Q: What does TASK give for near-interfacial V_O defect with one S atom added, a-SiO2 on a-InGaZnO4 (at a depth of 1.3 Å in amorphous InGaZnO4 from interface 1) (remark: one site in one model; a metastable level in HSE06; includes a wider rearrangement of the stack; the same calculation in HSE06 missed its lab check)?
A: The thermodynamic charge-state transition energy (+4/+3) measured from the valence band top of amorphous InGaZnO4 is 1.09 eV and the thermodynamic charge-state transition energy (+2/+1) measured from the valence band top of amorphous InGaZnO4 is 1.47 eV.